Calculated properties

The band of the Si-O stretch of OH bonded to Si (mixed with the motion of the slab's own bonds; the higher in wavenumber of 2 such; one mode per cell) at the reacting site before the step O-H* + SiPh(OMe)3 → O-SiPh(OMe)2* + MeOH on SiO2 (amorphous, surface OH: 4.1 nm⁻²) (cell covering 1.5 square nanometres) was studied in rev-vdW-DF2 (remark: not checked against measurements; one small patch, and a learned potential made the glass), where its I_IR per cell (E ⊥ surface) equals 48 km/mol.
The band of the wag of NH2 bonded to Si (mixed with the motion of the slab's own bonds; Si-N stretch of NH2 bonded to Si; 6 modes per cell) on β-Si3N4(10-10) with 4.5 NH2 and 4.5 NH per nm² (1.3 nm² cell) was studied in r²SCAN+rVV10 (remark: not checked against measurements; less sure, as it couples to atoms that were held), where its I_IR per cell (E ⊥ surface) equals 180 km/mol.
The band of the symmetric C-H stretch of CH3 bonded to Si (one mode per cell) at the reacting site after the step SiH3CH3(g) → SiH2CH3* + H* (at the two atoms of one dimer (bare Si and bare Ge)) on clean 2×1-reconstructed Si(001) surface (cell covering 2.4 square nanometres) was studied in r²SCAN+rVV10 (remark: not checked against measurements; this method's intensities are noisy on Si and Ge, and weak ones by twofold or more; the product may have lower forms), where its I_IR per cell (E ⊥ surface) equals 0.2 km/mol.